{"compound": "amorphous porous organosilicate (SiCOH) with a 2:3 molar ratio of methyl groups to silicon (Si27C18O45H54 structural model)", "system": "one triplet O2 molecule, at the bottleneck of one simulation cell, centered 2.66 Å from the nearest atom of the unperturbed glass, shortest guest–host contact O···H 2.69 Å", "method": "PBE0-D3(BJ) on r2SCAN+rVV10 geometries", "remark": "not checked against measurements; the glass is a bond-switching model; the search can miss sites where the gas takes an electron or reacts; the top is approximate, as no saddle converged", "barrier to permeation (highest point of the easiest path through the glass, relative to the free gas) [eV]": -0.11, "barrier to diffusion (highest point of the easiest path through the glass, relative to the lowest site) [eV]": 0.05}